Calculated properties

ScZr3N (space group P21/c) by r2SCAN meta-GGA → m(Sc) 0.18 μB
MnFe3Co4 (space group Im-3m) by r2SCAN meta-GGA → total magnetic moment per atom 2.36 μB/atom
h-lutetium manganite (space group P63cm) by r²SCAN+U shifted to the HSE06 gap → calculated absorption onset energy minus bandgap 0.01 eV, threshold energy for direct absorption of 10 per micrometer 3.96 eV, α_direct at λ = 589 nm 0.00 per μm, ideal solar cell efficiency for a 0.5 μm thick absorber with direct absorption only 9.5 %
Ba2PtAu3Ga4 (space group P-4m2) by r2SCAN meta-GGA → ρ 9.95 g/cm^3
KGaPo2 (space group I4/mcm) by r²SCAN+rVV10 → minimum gallium–polonium bond distance d_min 2.75 Å, K–K nearest-neighbor distance 3.56 Å
TiCu4Au (space group F-43m) by r2SCAN meta-GGA → average QTAIM charge of Ti 1.53 e, average QTAIM charge of Cu -0.17 e, average QTAIM charge of Au -0.85 e
LaScSe3 (space group Pnma) by r²SCAN+rVV10 → V/N 24.3 Å³ per atom
Li2Ba3NpO6 (space group C2/m) by r2SCAN meta-GGA → ΔE_f -2.73 eV/atom